Si(OEt)4 adsorbed on 4H-SiC(0001), with one OH on each top Si atom, non-dissociative adsorption, θ = 0.56 nm⁻²; HSE06-D3//r²SCAN+rVV10 (remark: not checked against measurements; an idealized termination); adsorption energy (negative if bound): -0.88 eV
SiH2Cl2 on a clean silicon (100) surface, p(2×2) reconstruction with asymmetric (buckled) dimers, non-dissociative adsorption, θ = 0.85 nm⁻²; ωB97M-V//r²SCAN+rVV10 (remark: the same calculation in r2SCAN+rVV10 missed its lab check; at best metastable, as a reacted form is lower in r2SCAN+rVV10); adsorption energy (negative if bound): -0.61 eV
HMe-amd adsorbed on Si-terminated CoSi2(111), HMe-amd: N,N'-dimethylacetamidine; rev-vdW-DF2 (remark: this method missed its lab check); adsorption energy (negative if bound): -1.53 eV; formation energy (against CH4(g), NH3(g) and H2(g)): 3.01 eV
SiH2(NHtBu)2 adsorbed on bare α-quartz SiO2(0001), closed by siloxane bridges, non-dissociative adsorption, θ = 0.70 nm⁻²; RPBE-D3//r²SCAN+rVV10 (remark: not checked against measurements); adsorption energy (negative if bound): -0.60 eV